Simulation summary

ordered Ga0.2Al0.8P0.4As0.6 (I-4m2, #119) was studied in MACE-MPA-0 (machine-learned potential), where its E_f equals -0.50 eV atom⁻¹. Experimentally, CSi (cubic, beta, F-43m) has a formation enthalpy of -65.3 kJ/mol (298.15 K). Within DFT-LDA, 51R-CSi (remark: doubtful: it includes the strain energy of another functional's geometry) is found to have an E_f of -0.25 eV atom⁻¹.